Simulation summary

ordered AlSe₀.₅S₀.₅ (P6₃mc) by PBE+D3(BJ) → E − E(P-3m1 ordering) 0.369 meV/atom
ordered Sc₀.₅In₀.₅N (P3m1) by HSEsol (remark: doubtful: it includes the strain energy of another functional's geometry) → E − E(P-3m1 ordering) 7.227 meV/atom
HfMo₂N₃ (P6₃/mmc) by LDA (remark: doubtful: it includes the strain energy of another functional's geometry) → E − E(P-3m1 ordering) -4.281 meV/atom
Cu₂GaO₄Sc (P-31m) by HSE06 (remark: doubtful: it includes the strain energy of another functional's geometry) → E − E(P-3m1 ordering) -2.020 meV/atom
AlCTaZr (P6₃mc) by optB88-vdW (remark: doubtful: it includes the strain energy of another functional's geometry) → E − E(P-3m1 ordering) -38.88 meV/atom
AlCNbTi (P-6m2), P-6m2 ordering, 33% unlike pairs by SCAN (remark: doubtful: it includes the strain energy of another functional's geometry) → E − E(P-3m1 ordering) -23.78 meV/atom
ordered Sc₀.₅Ga₀.₅N (P3m1) by PW91 (remark: doubtful: it includes the strain energy of another functional's geometry) → E − E(P-3m1 ordering) 2.718 meV/atom
ordered In₀.₅Ga₀.₂₅Al₀.₂₅O (P-31m) by PBE → E − E(P-3m1 ordering) -3.697 meV/atom
ordered W₀.₅Mo₀.₅Te₂ (P-6m2) by LDA (remark: doubtful: it includes the strain energy of another functional's geometry) → E − E(P-3m1 ordering) 0.793 meV/atom
Mo₂N₃Nb (P6₃/mmc) by PBE (remark: doubtful: it includes the strain energy of another functional's geometry) → E − E(P-3m1 ordering) 2.896 meV/atom
Cu₃In₂Li (P6₃/mmc) by PW91 (remark: doubtful: it includes the strain energy of another functional's geometry) → E − E(P-3m1 ordering) -8.528 meV/atom
Al₂COZr₄ (P312) by optB88-vdW (remark: doubtful: it includes the strain energy of another functional's geometry) → E − E(P-3m1 ordering) -40.55 meV/atom
Cu2CdSnO4 (P-31m) by LDA (remark: doubtful: it includes the strain energy of another functional's geometry) → E − E(P-3m1 ordering) -214.7 meV/atom
Ge₂Sc₂Te₅ (P3m1), P3m1 ordering, 36% unlike pairs by r2SCAN (remark: doubtful: it includes the strain energy of another functional's geometry) → E − E(P-3m1 ordering) 1.037 meV/atom
ordered Sn₀.₇₅Ge₀.₂₅Se₂ (C2/m) by LDA → E − E(P-3m1 ordering) -0.188 meV/atom
Al₂CNZr₄ (P312) by r2SCAN (remark: doubtful: it includes the strain energy of another functional's geometry) → E − E(P-3m1 ordering) -19.53 meV/atom